When a C atom (in C3H7Cl2HfO; bonded to 3 H and C; one of 2 alike) of the adsorbed product of the step O-HfCl3* + iPrOH → O-HfCl2(OiPr)* + HCl (earlier: HfCl4 binds at O-H and loses Cl as HCl) on α-cristobalite SiO2(101) with 4.9 Q³ silanols/nm² (at a coverage of 0.61/nm²) is calculated with PBEsol ΔSCF on r²SCAN+rVV10 geometries (remark: not checked against measurements; the product may have lower forms), the core-level C 1s binding-energy shift (relative to C bonded to 3 H and C in gaseous iPrOH, a mean over 2 such atoms) is -0.68 eV.
We ran HSE06 ΔSCF on r²SCAN+rVV10 geometries on a C atom (bonded to H and 2 C; one of 4 alike) of intact adsorbed benzotriazole on bare Ge(100), with buckled dimers (p(2×2)) (coverage 0.78 per nm²) (remark: not checked against measurements; less sure, as electrons probably drifted into a level that the hole pulls down) and found that its core-level C 1s binding-energy shift (relative to C bonded to H and 2 C in gaseous benzotriazole, a mean over 4 such atoms) is -0.19 eV.
We ran PBEsol ΔSCF on r²SCAN+rVV10 geometries on a C atom (in C4F5; bonded to C and F, and to O of the surface) of reacted hexafluorobutadiene (split into F (on Hf) and C4F5 (on O)) on HfO2(-111) (monoclinic, hydroxylated, 2.3 terminal OH + 2.3 bridging OH + 2.3 H2O per nm²) (at a coverage of 0.76/nm²) (remark: not checked against measurements; other products may be lower) and found that its core-level C 1s binding-energy shift (relative to C bonded to 2 F and C in gaseous C4F6) is -2.92 eV.
We ran PBEsol ΔSCF on r²SCAN+rVV10 geometries on a C atom (bonded to 3 H and N; one of 6 alike) of intact adsorbed Ta(NtBu)(NMe2)3 on hydroxylated α-Al2O3(0001) (15.3 bridging OH/nm²) (at a coverage of 0.73/nm²) (remark: not checked against measurements) and found that its core-level C 1s binding-energy shift (relative to C bonded to 3 H and N in gaseous Ta(NtBu)(NMe2)3, a mean over 6 such atoms) is -1.23 eV.